Simulation summary

Q: What does r2SCAN+rVV10 give for PdNb2Te6 (space group No. 12)?
A: The magnetization M is 0.00 μ_B/atom.

Q: What does HSE06+D3 give for AlGaAg2Se4 (space group No. 82)?
A: The magnetization M is 0.00 μ_B/atom.

Q: What does r2SCAN give for PdBa6 (space group No. 62) (remark: the magnetic order is undecided)?
A: The magnetization M is 0.09 μ_B/atom.

Task: estimate the r2SCAN result for FeHf14ZrO32 (space group P1) (remark: the magnetic order is undecided).
Answer: magnetization M 0.08 μ_B/atom

Task: estimate the HSE06+D3 result for BeHg3S4 (space group No. 121).
Answer: magnetization M 0.00 μ_B/atom

Q: What does r2SCAN give for DyCoSi2 (space group Cmcm) (remark: 4f moments left out)?
A: The magnetization M is 0.00 μ_B/atom.

Task: estimate the r2SCAN result for CrHg7Cs8H8F48 (space group No. 8) (remark: the magnetic order is undecided).
Answer: magnetization M 0.03 μ_B/atom

Q: What does r2SCAN+rVV10 give for Ba2GeTe4 (space group No. 11)?
A: The magnetization M is 0.00 μ_B/atom.

Task: estimate the r2SCAN+rVV10 result for SnAg3Te3 (space group No. 148).
Answer: magnetization M 0.00 μ_B/atom

Q: What does r2SCAN give for CoTcTi2 (space group No. 225)?
A: The magnetization M is 0.00 μ_B/atom.

Q: What does r2SCAN give for NiCoFeMn (space group No. 216)?
A: The magnetization M is 2.40 μ_B/atom.
When NiCoFeMn (fcc, Fm-3m) is measured, the saturation moment per atom is 0.19 μB (as-cast, not at 0 K).

Task: estimate the r2SCAN result for Sc17CaB36 (space group No. 166).
Answer: magnetization M 0.00 μ_B/atom

Task: estimate the r2SCANh result for Sr7GeNb16O32 (space group No. 8).
Answer: magnetization M 0.00 μ_B/atom

Task: estimate the r2SCAN result for Al4Mo (space group No. 8).
Answer: magnetization M 0.00 μ_B/atom

Task: estimate the r2SCAN result for MoVO3 (space group No. 161).
Answer: magnetization M 0.00 μ_B/atom

Task: estimate the r2SCAN result for V7OsSc8O32 (space group No. 5).
Answer: magnetization M 0.00 μ_B/atom

Q: What does r2SCAN give for ZnNi8 (space group No. 139)?
A: The magnetization M is 0.52 μ_B/atom.

Task: estimate the r2SCAN result for Sc5As3 (space group No. 62).
Answer: magnetization M 0.00 μ_B/atom

Task: estimate the HSE06 result for Mg3K2SiP4 (space group No. 72).
Answer: magnetization M 0.00 μ_B/atom

Q: What does r2SCAN give for MgPd2In3 (space group Fd-3m)?
A: The magnetization M is 0.00 μ_B/atom.

Task: estimate the r2SCAN+rVV10 result for Cu2AgGeTe4 (space group No. 121).
Answer: magnetization M 0.00 μ_B/atom

Q: What does r2SCAN give for PdP2 (space group No. 15)?
A: The magnetization M is 0.00 μ_B/atom.

Q: What does r2SCAN give for Al2Hf3 (space group No. 127)?
A: The magnetization M is 0.00 μ_B/atom.

Task: estimate the r2SCAN+rVV10 result for PbHfS3 (space group Pnma).
Answer: magnetization M 0.00 μ_B/atom

Task: estimate the r2SCAN+rVV10 result for AuV2S4 (space group Cm).
Answer: magnetization M 0.00 μ_B/atom

Task: estimate the PBEsol result for C40 TiSi2 (space group No. 180).
Answer: magnetization M 0.00 μ_B/atom

Q: What does r2SCAN+rVV10 give for SnZrSrBaO6 (space group No. 129)?
A: The magnetization M is 0.00 μ_B/atom.

Q: What does r2SCAN+rVV10 give for PbSe (space group Cmcm)?
A: The magnetization M is 0.00 μ_B/atom.

Q: What does r2SCAN give for AlLa4LiO8 (space group No. 65)?
A: The magnetization M is 0.00 μ_B/atom.

Task: estimate the r2SCAN+rVV10 result for AlAcO3 (space group No. 221).
Answer: magnetization M 0.00 μ_B/atom

Q: What does r2SCAN+D4 give for Y2Se3 (space group R-3m)?
A: The magnetization M is 0.00 μ_B/atom.

Task: estimate the r2SCAN result for K2CN2 (space group C2/m).
Answer: magnetization M 0.00 μ_B/atom